Calculations on a Zn atom (bonded to 4 O; 3.59 Å from the defect) at interstitial H (charge -1; as H on metal; nearest metals In at 1.7 Å, In at 3.0 Å, Ga at 3.2 Å, In at 3.3 Å and Zn at 3.6 Å) in amorphous InGaZnO₄ with a low mass density of 4.75 g cm⁻³ with HSE06 on r²SCAN geometries (remark: such values missed their lab check; a learned potential made the glass; usually not the lowest form at this charge) yield a ⁶⁷Zn C_Q of -17.3 MHz.
Calculations on a Zn atom (bonded to 4 O at 1.94 to 2.02 Å) in amorphous In-Ga-Zn oxide (In:Ga:Zn = 1:1:4) (defect-free, quenched sample 3) with r²SCAN with semicore states (remark: such values missed their lab check; a learned potential made the glass) yield a ⁶⁷Zn C_Q of 22.0 MHz.
Calculations on a Zn atom (bonded to 4 O at 1.94 to 2.02 Å) (the higher in coupling of 2 such) in amorphous In-Ga-Zn-O (In:Ga:Zn = 1:3:6) (defect-free, quenched sample 3) with r2SCAN (remark: such values missed their lab check; a learned potential made the glass) yield a ⁶⁷Zn C_Q of -15.8 MHz and a ηQ of 0.64.
With r2SCAN, we obtain for a Zn atom (bonded to 4 O at 1.96 to 2.11 Å) in amorphous In-Ga-Zn-O (In:Ga:Zn = 1:1:2) (defect-free, quenched sample 6) (remark: such values missed their lab check; a learned potential made the glass) a ⁶⁷Zn C_Q of 25.9 MHz and a ηQ of 0.40.
Calculations on a Zn atom (bonded to 4 O; to 5 O without the defect; 3.85 Å from the defect) at an O vacancy (charge 0; the missing O was bonded to 2 Ga and 1 Zn; nearest metals Ga at 1.6 Å, Ga at 1.6 Å, Zn at 2.9 Å, Zn at 3.4 Å and Zn at 3.4 Å) in a-GaZnO (Ga:Zn = 1:2) with HSE06 on r²SCAN geometries (remark: such values missed their lab check; a learned potential made the glass; includes a lasting rearrangement of the glass) yield a ⁶⁷Zn C_Q of -25.5 MHz.
Calculations on a Zn atom (bonded to 4 O; 3.14 Å from the defect) at interstitial H (charge -1; as a hydroxyl; nearest metals Ga at 2.4 Å, Zn at 2.4 Å, Zn at 2.7 Å, Zn at 3.1 Å and Zn at 3.2 Å) in amorphous Ga-Zn oxide (Ga:Zn = 1:1) with HSE06 on r²SCAN geometries (remark: such values missed their lab check; a learned potential made the glass; metals trap two of the electrons, and in HSE06 such forms are almost never as stable as charge +1; includes a lasting rearrangement of the glass) yield a ⁶⁷Zn C_Q of -18.4 MHz.
With LAK on r²SCAN geometries, we obtain for a Zn atom (bonded to 4 O at 1.91 to 2.12 Å) in amorphous In-Ga-Zn-O (In:Ga:Zn = 3:2:1) (defect-free, quenched sample 1) (remark: such values missed their lab check; a learned potential made the glass) a ⁶⁷Zn C_Q of 17.3 MHz.
With HSE06 on r²SCAN geometries, we obtain for a Zn atom (bonded to 4 O; to 5 O without the defect; 3.71 Å from the defect) at interstitial H (charge -1; as H on metal; nearest metals In at 1.8 Å, Zn at 1.9 Å, In at 2.3 Å, Ga at 2.5 Å and Zn at 3.4 Å) in amorphous In-Ga-Zn-O (In:Ga:Zn = 5:1:3) (remark: such values missed their lab check; a learned potential made the glass; usually not the lowest form at this charge) a ⁶⁷Zn C_Q of -28.4 MHz.